DFT results

[optB88-vdW//rev-vdW-DF2] CH3NCH2 adsorbate on a Sc/Si-terminated ScSi(010) slab (bulk axes c < a < b) (remark: the same calculation in rev-vdW-DF2 missed its lab check on binding energies; the program warned about an electronic state): harmonic free energy of adsorption at 10 Pa (200 °C) = -0.60 eV, harmonic free energy of adsorption at 10 Pa (300 °C) = -0.35 eV, harmonic free energy of adsorption at 10 Pa (400 °C) = -0.10 eV
[rev-vdW-DF2] SiF2 adsorbate on Mo3Si(110), Si-terminated (remark: this method missed its lab check on binding energies): harmonic free energy of adsorption at 10 Pa (200 °C) = -0.67 eV, harmonic free energy of adsorption at 10 Pa (300 °C) = -0.42 eV, harmonic free energy of adsorption at 10 Pa (400 °C) = -0.17 eV